DFT results

trigonal Al2ZnPt2 (space group P-3m1)
functional: r2SCAN
B_0: 160 GPa

Ca2Rh3PdSb4 (space group P-4m2)
functional: r2SCAN
Bader volume averaged over Ca sites: 14.7 Å³
Bader volume averaged over Rh sites: 22.6 Å³
Bader volume averaged over Pd sites: 21.5 Å³
Bader volume averaged over Sb sites: 24.4 Å³

K3CaHg2F9 (space group P-3m1)
functional: r2SCAN
hole effective mass in the ab plane: 2.1 m0
m*_h,∥c: 2.8 m0

Ni2ZrIn (space group Pmma)
functional: r2SCAN
ΔH_f: -0.40 eV/atom